Calculated properties

[ωB97X-D3(BJ)] gaseous C4F10, name: decafluorobutane: length of the shortest C-F bond = 1.335 angstrom, longest C–F bond length = 1.346 angstrom, r(C–C) = 1.563 angstrom
[PBE0-D3(BJ)] gas-phase reaction Mn(Me-amd)2 + H2O → Mn(OH)(Me-amd) + HMe-amd, Me-amd: N,N'-dimethylacetamidinato (remark: not checked against measurements): reaction enthalpy at 298 K = 42.5 kJ mol⁻¹, reaction entropy change at 298 K, 1 bar = 37 J/(mol K)
[RPBE] diffusion of the Ni self-interstitial along the Σ7 (321)[-111] symmetric tilt grain boundary in CsCl-type NiAl (remark: not checked against measurements): E_segr vs the same defect in bulk NiAl (<0 = bound) = -2.96 eV
[r2SCAN molecular dynamics] Si(100)-2×1 fully covered by Cl-Si-Si-Cl dimers, one impact of a neutral 50 eV Ar atom, incident at 75° from the normal, on a line that passes 1.52 Å from Cl 1.9 Å above the top and 0.90 Å from Cl 1.9 Å above the top, slab at 0 K, depths below the host's highest atom, negative above it (remark: one trajectory, not a mean): projectile depth position (t = 25.9 fs) = -4.54 angstrom, projectile depth position (t = 30.1 fs) = -4.38 angstrom, projectile depth position (t = 51.1 fs) = -3.62 angstrom, projectile depth position (t = 58 fs) = -3.44 angstrom, projectile depth position (t = 68.8 fs) = -3.42 angstrom, projectile depth position (t = 96.5 fs) = -4.37 angstrom